DFT results

[rev-vdW-DF2 on r²SCAN+rVV10 geometries] a-Si:H supercell of composition H12Si108 (hydrogen atomic fraction 10%), reaction Si-Si + H2 → Si-H + H-Si of one molecule with one Si-Si bond, at one 2.44 Å bond picked as typical, with the attacked Si bonded to 4 Si, and the leaving Si to 4 Si at angles of 99°, 107° and 132° to the bond (remark: not checked against measurements; a learned potential made the glass; some cells of the glass have a lower form): energy of the molecule beside the bond before it reacts (relative to the free gas and the empty glass) = 0.25 eV
[HSE06-D3(BJ)//r²SCAN+rVV10] bare Si(100), with buckled dimers (p(2×2)), Si2H6 adsorbed, 1.18 nm² cell (remark: not checked against measurements): molecular adsorption energy (negative if bound) = -0.84 eV
[optB88-vdW//rev-vdW-DF2] AlI4 on Al-terminated Al3Ta(110) (remark: the same calculation in rev-vdW-DF2 missed its lab check; a bond is so stretched that an adsorbate may be little more than its pieces; some starts fell apart, so it may be short-lived): formation energy (against Al(s), HI(g) and H2(g)) = -6.68 eV
[LAK on r²SCAN geometries] amorphous InGaZnO4 of low density (5.53 g/cm³), O atom (bonded to 2 In and 1 Zn; 2.79 Å from the defect) at interstitial H (charge -1; as H on metal; nearest metals Zn at 1.6 Å, Zn at 1.7 Å, Zn at 2.9 Å, Zn at 3.1 Å and In at 3.3 Å) (remark: such values missed their lab check; a learned potential made the glass; usually not the lowest form at this charge): quadrupole coupling C_Q of ¹⁷O = 4.76 MHz
[scalar-relativistic ωB97M-V] an isolated pair of neutral La and Hg atoms, lowest electronic state found, relative to the separate atoms (remark: not checked against measurements): interaction energy (0.9 Å apart) = 573.7 eV, interaction energy (1 Å apart) = 359.3 eV, interaction energy (1.1 Å apart) = 228.3 eV, interaction energy (1.2 Å apart) = 147.8 eV, interaction energy (1.3 Å apart) = 97.58 eV, interaction energy (1.4 Å apart) = 65.56 eV
[harmonic transition-state theory on RPBE//rev-vdW-DF2] SiI2* → SiI* + I* step on the Si-terminated RhSi(011) slab (MnP prototype, axes b < a < c): log10 of the forward rate constant in s⁻¹ (200 °C) = 10.7, log10 of the forward rate constant in s⁻¹ (300 °C) = 11.0, log10 of the forward rate constant in s⁻¹ (400 °C) = 11.2, log10 of the backward rate constant in s⁻¹ (300 °C, per site at unit coverages) = 9.9, log10 of the reaction probability per collision from the gas (300 °C) = 0.0
[TASK on r²SCAN+rVV10 geometries] shorted BaTiO3 FeCAP (P4mm phase, (001) orientation) with SrO-terminated SrRuO3(001) on both sides, 9 cation planes thick, ending in TiO2, cubic perovskite SrRuO3 strained to fit the film, abrupt single-domain model, polarity named as it started (remark: the same calculation in HSE06 missed its lab check; the film is so thin that its interfaces distort its middle; the film lost most of its polarization as it relaxed): electron barrier (interface that the polarization points away from) = 0.95 eV, electron barrier (interface that the polarization points toward) = 0.86 eV, hole barrier (interface that the polarization points away from) = 1.62 eV, hole barrier (interface that the polarization points toward) = 1.71 eV
[PBE0-D3(BJ)//ωB97X-D3(BJ)] gas-phase ion-pair formation e⁻ + AlMe3(OMe2) → AlMe2(OMe2)⁺ + CH3⁻ + e⁻ (remark: not checked against measurements): thermochemical threshold energy at 0 K = 8.34 eV
[rev-vdW-DF2] Ta(HBr)NBr4 adsorbed on N-terminated ε-TaN(10-11): shortest bond from adsorbate Ta to surface Ta = 3.40 Å, shortest bond from adsorbate Br to surface Ta = 2.75 Å, shortest bond from adsorbate N to surface Ta = 2.09 Å, longest Ta-Br bond length within the adsorbate = 3.14 Å, Br-H bond length within the adsorbate = 1.45 Å, Ta-N bond length within the adsorbate = 1.81 Å
[PBE0-D3(BJ)//ωB97X-D3(BJ)] the gas-phase dissociative electron attachment e⁻ + Ir(O)H2 → IrH2 + O⁻ (remark: not checked against measurements): thermochemical threshold energy at 0 K = 3.11 eV
[PW6B95-D3(BJ)//ωB97X-D3(BJ)] the gas-phase reaction MoCl5 + Si(OCH3)(OSiH3)3 → Mo(CH3O)Cl4 + SiCl(OSiH3)3, second reactant: a molecular model of a methoxy group; surface modeled: silica (remark: not checked against measurements): activation enthalpy at 298 K (from separated reactants, doublet path) = 20.9 kJ/mol
[B3LYP-D4/C-PCM with no outer waters] [Zn(C3H6NO3)(H2O)4]+ in aqueous media, octahedral, singlet, ligand bound by 1 amine N and 1 carboxyl O, protonated at alcohol O; ligand, in any protonation state: L-serinate: bond length from Zn to the ligand's carboxyl O = 2.070 Å, bond length from Zn to the ligand's amine N = 2.120 Å, shortest bond length from Zn to water = 2.147 Å, longest bond length from Zn to water = 2.204 Å
[HSE] Y-doped tetragonal (P42/nmc) Hf0.5Zr0.5O2 with Y on 12.5% of cation sites and compensating vacancies on 3.12% of O sites, stress-free, one quasi-random Hf14Zr14Y4O62 cell (remark: the same calculation in r2SCAN+rVV10 missed its lab check; the tetragonal cell is distorted, and is tetragonal only on average): mean static permittivity (at fixed strain) = 33.9, lowest principal static permittivity (at fixed strain) = 24.1, middle principal static permittivity (at fixed strain) = 33.9, highest principal static permittivity (at fixed strain) = 43.7
[r²SCAN+rVV10] organosilicate glass (SiCOH) with 25% of the bridging O atoms replaced by CH2 (Si32C16O48H32 supercell), one Ar atom, at one cell's bottleneck, in a ring of 11 Si, 3 C and 8 O atoms, centred 0.89 Å from the nearest atom of the undisturbed glass, closest contact Ar to H 2.37 Å (remark: the glass is a bond-switching model): length of the hop over the barrier = 7.9 Å, largest net move of an atom of the glass in the hop over the barrier = 0.1 Å, barrier of that single hop from its shallower side (at coarser settings) = 1.36 eV, barrier of that single hop from its deeper side (at coarser settings) = 1.38 eV
[r²SCAN with spin–orbit coupling + Boltzmann transport with a constant relaxation time] ullmannite-type PdSSb, r2SCAN structure (remark: the same calculation in r2SCAN missed its lab check on Hall coefficients for a constant mean free path; the mean Hall coefficient's sign depends on the scattering that is assumed): ordinary weak-field Hall coefficient at 295 K (negative if electron-like) = -11.5 ×10⁻¹⁰ m³/C
[scalar-relativistic r²SCAN] isolated N⁰–Ta⁰ atom pair, lowest electronic state found, relative to the separate atoms (remark: not checked against measurements; lacks spin-orbit coupling, which matters here): interaction energy (0.8 Å apart) = 132.0 eV, interaction energy (0.9 Å apart) = 73.89 eV, interaction energy (1 Å apart) = 40.21 eV, interaction energy (1.1 Å apart) = 20.36 eV, interaction energy (1.2 Å apart) = 8.443 eV, interaction energy (1.3 Å apart) = 1.201 eV
[r²SCAN + harmonic transition-state theory] Si-centred dangling bond with O₂Si back-bonds near the interface of SiO2 grown on Si(110), 1.4 Å into the amorphous SiO2 from interface 1, total charge +1, reaction: Si-H + H on an anion → bare Si + H2 (remark: one path at one site in one model; only H's modes are counted; no tunnelling; the same calculation in HSE06 missed its lab check): kinetic isotope effect on the forward rate, hydrogen over deuterium (at 125 °C) = 3.9, kinetic isotope effect on the forward rate, hydrogen over deuterium (at 400 °C) = 2.4, kinetic isotope effect on the reverse rate, hydrogen over deuterium (at 125 °C) = 2.0, kinetic isotope effect on the reverse rate, hydrogen over deuterium (at 400 °C) = 1.9
[harmonic transition-state theory on RPBE//rev-vdW-DF2] reaction Ru(acac)2(CO)2* → Ru(CH3C(O)CC(CH3)O)(acac)(CO)2* + H* on Ru/Si-terminated CsCl-type RuSi(110), acac: acetylacetonate (remark: the reactant is unbound in this method, so this means little): log10 of the forward rate constant in s⁻¹ (200 °C) = -5.8, log10 of the forward rate constant in s⁻¹ (300 °C) = -2.8, log10 of the forward rate constant in s⁻¹ (400 °C) = -0.6
[ωB97M-V//PBE0-D3(BJ)] gaseous Fe(PF3)4: ground-state spin multiplicity = 3
[transition-state theory on rev-vdW-DF2//r²SCAN+rVV10] amorphous HfO2 film surface with an areal OH density of 6.7/nm², phenylphosphonic acid adsorbed, 1.19 nm² cell, gas at 10 Pa (remark: not checked against measurements; one patch of a glass that a learned potential made): log10 of the equilibrium fractional coverage by the intact molecule, ignoring reactions (250 °C) = 0.0
[transition-state theory on r²SCAN+rVV10] clean (110) surface of molybdenum, reaction PhPO3H2 → C6H6O3P* + H* (by O-H scission; PhPO3H2 = phenylphosphonic acid), 1.12 nm² cell, gas at 10 Pa (remark: this method missed its lab check on sticking probabilities): log10 of the net rate per site in s⁻¹, ignoring competing reactions (150 °C) = 4.3, log10 of the net rate per site in s⁻¹, ignoring competing reactions (250 °C) = 4.3, log10 of the net rate per site in s⁻¹, ignoring competing reactions (350 °C) = 4.2, log10 of the net rate per site in s⁻¹, ignoring competing reactions (450 °C) = 4.2
[ωB97M-V/C-PCM//B3LYP-D4] Si–Ge bond oxidation by aqueous H2O2/HCl in the SiH2(GeH3)-GeH3 cluster model of SiGe, 3 further explicit waters, etchant at 1 mol/L, its parts already together, one-step oxidation (remark: this method missed its lab check): Gibbs energy of the reactant complex relative to the separated reactants (25 °C) = 51.9 kJ/mol, Gibbs energy of the transition state relative to the separated reactants (Si-O forms, Ge-O forms, Si-Ge breaks, O-O breaks and H transfer, 25 °C) = 140.0 kJ/mol, Gibbs energy of the product complex relative to the separated reactants (25 °C) = -394.0 kJ/mol
[rev-vdW-DF2] Al(N(CH3)2)(EtCp) adsorbed on Al/Co-terminated CoAl(110): Al-N bond length within the adsorbate = 1.81 Å, C-N bond length within the adsorbate = 1.45 Å
[r²SCAN+rVV10] Ba-doped polar orthorhombic ZrO2 (Pca2₁) with Ba on 3.12% of cation sites and charge-compensating vacancies on 1.56% of O sites, (001) film at 0% biaxial strain, one quasi-random Zr31BaO63 cell, single domain, axis 1 the long one and 3 along the polarization as counted from fluorite (remark: not checked against measurements): elastic constant C44 = 85 GPa, elastic constant C55 = 83 GPa, elastic constant C66 = 113 GPa
[DFT-LDA] ZrO2 (polar orthorhombic, Pca2_1) co-doped with Y on 3.12% and Ga on 3.12% of cation sites, with charge-compensating vacancies on 1.56% of the O sublattice, stress-free, one quasi-random Zr30YGaO63 cell: mean static permittivity (at fixed strain) = 26.2, static permittivity along the long axis a (at fixed strain) = 21.5, static permittivity along b (at fixed strain) = 26.8, static permittivity along the polar axis c (at fixed strain) = 30.4
[PBE0-D3(BJ) on r²SCAN+rVV10 geometries] Al2O3 (amorphous), reaction Al-O + H2 → Al-H + H-O of one molecule with one Al-O bond, at one 1.78 Å bond picked as typical, with the attacked Al bonded to 5 O, and the leaving O to 3 Al at angles of 129° and 136° to the bond (remark: not checked against measurements; a learned potential made the glass; the search is unsure in glasses with a metal): energy of the molecule beside the bond before it reacts (relative to the free gas and the empty glass) = 0.22 eV
[GGA-PBEsol] OH/H-terminated Ge(100)-(2×1) (one of each per dimer, all OH on the same side of the dimer row), band of the Ge-H stretch of GeH bonded to three Ge (one mode per cell) at the reacting site before the step O-H* + Hf(NMe2)4 → O-Hf(NMe2)3* + HNMe2, 1.3 nm² cell (remark: not checked against measurements; rough, from few k-points): infrared intensity (per cell, summed over both in-plane directions) = 36 km/mol
[PBEsol on HSE06 geometries] La-doped HfO2/SiO2 on Si(001), Si dangling bond (backed by three Si) (charge -1; 0.4 Å into the Si from the Si/SiO2 interface at the channel's lower face; nearest its centre are Si at 0.0 Å, Si at 2.3 Å and Si at 2.4 Å) in a stack (remark: atoms' shifts narrowly missed their lab check; one small model of the interface): initial-state Si 2p binding-energy shift caused by the defect (mean over 2 atoms 3.8 Å from the defect's centre, the lower in value of 2 sorts there) = -0.31 eV, initial-state Si 2p binding-energy shift caused by the defect (one atom 3.8 Å from the defect's centre, the higher in value of 2 sorts there) = -0.16 eV, initial-state O 1s binding-energy shift caused by the defect (one atom 3.9 Å from the defect's centre) = -0.19 eV
[LAK + Landauer transport] W at the Σ5 (210)[001] symmetric tilt grain boundary of Ir (fcc), substituting for Ir, 3.03 solute atoms per nm² (remark: the same calculation in r2SCAN missed its lab check on pure metals' clean boundaries; may not be converged): specific resistance added to the clean boundary's = 0.215 fΩ m², specific resistance = 0.700 fΩ m², mean electron reflection probability = 58.5 %, Landauer conductance per area = 0.8363 ×10¹⁵ S/m²
[B3LYP-D4/C-PCM with no outer waters] aqueous [MoO2F(OH)(H2O)2] complex, distorted octahedral, singlet: bond length from Mo to F = 1.928 Å, bond length from Mo to oxo = 1.701 Å, bond length from Mo to hydroxide = 1.909 Å, shortest bond length from Mo to water = 2.352 Å, longest bond length from Mo to water = 2.382 Å
[r²SCAN+rVV10] PH3 over hydroxylated h-La2O3(0001) (hexagonal, 10.0 OH per nm²), coverage 0.83 per nm², intact (remark: one of several forms of this termination; the surface is metastable, as it has a lower form; a bond of the surface opens): shortest bond from adsorbate P to surface La = 3.36 Å, largest change in P-H bond length on adsorption = -0.005 Å
[transition-state theory on HSE06-D3(BJ)//r²SCAN+rVV10] SiOCH model surface of methylated a-SiO2 (2.8 Si-CH3/nm², 1.4 OH/nm²), reaction O-H* + MoCl5 → O-MoCl4* + HCl at a full inhibitor layer of butylphosphonic acid (bound by BuPO3H2 + OH* → PC4H10O3* + H2O; 0.7 per nm²), 1.45 nm² cell, gas at 10 Pa (remark: not checked against measurements; one patch of a glass that a learned potential made; the slab may have a lower form; with estimated vibrations): log10 of the net rate per site in s⁻¹, ignoring competing reactions (250 °C) = -16.5, log10 of the net rate per site in s⁻¹, ignoring competing reactions (400 °C) = -12.4, log10 of the net rate per site in s⁻¹, ignoring competing reactions (550 °C) = -10.3